{"formula": "dissociative electron ionisation of an isolated CuBr molecule (products: Cu, Br⁺, 2 e⁻)", "xc": "ωB97M-V//ωB97X-D3(BJ)", "remark": "not checked against measurements; includes a large, rough spin-orbit shift", "Eth (thermochemical, 0 K) [eV]": 14.97}
{"formula": "the gas-phase dissociative electron attachment e⁻ + Ti(NEtMe)3 → Ti(NEtMe)2⁻ + NEtMe", "xc": "PBE0-D3(BJ)//ωB97X-D3(BJ)", "remark": "not checked against measurements", "Eth (thermochemical, 0 K) [eV]": 3.16}
{"formula": "gas-phase dissociative ionization e⁻ + SbMe2(NCO) → SbMe2 + NCO⁺ + 2 e⁻", "xc": "r2SCAN-D4//ωB97X-D3(BJ)", "remark": "not checked against measurements", "Eth (thermochemical, 0 K) [eV]": 15.13}
{"formula": "gas-phase dissociative electron attachment e⁻ + Hf(tBu)(OMe)3 → Hf(OMe)3⁻ + tBu", "xc": "PBE0-D3(BJ)//ωB97X-D3(BJ)", "remark": "not checked against measurements", "Eth (thermochemical, 0 K) [eV]": 2.45}
{"formula": "gas-phase dissociative ionization e⁻ + HfH(NMe2)2 → Hf(NMe2)2⁺ + H + 2 e⁻", "xc": "B2GP-PLYP-D3(BJ)//ωB97X-D3(BJ)", "remark": "not checked against measurements", "Eth (thermochemical, 0 K) [eV]": 8.62}
{"formula": "F-loss channel forming CuF⁻ in DEA to gaseous CuF2", "xc": "B2GP-PLYP-D3(BJ)//ωB97X-D3(BJ)", "remark": "not checked against measurements", "Eth (thermochemical, 0 K) [eV]": 2.05}
{"formula": "the gas-phase ion-pair formation e⁻ + BBrI2 → BI2⁺ + Br⁻ + e⁻", "xc": "PBE0-D3(BJ)//ωB97X-D3(BJ)", "remark": "not checked against measurements", "Eth (thermochemical, 0 K) [eV]": 7.76}
{"formula": "polar dissociation of an isolated Ti(O)H molecule to TiO⁺ and H⁻ by electron impact", "xc": "ωB97M-V//ωB97X-D3(BJ)", "remark": "not checked against measurements", "Eth (thermochemical, 0 K) [eV]": 8.67}